[DFT-r2SCAN] NaZr2N3 (I4/mmm), (213) surface: surface energy = 1.47 J/m2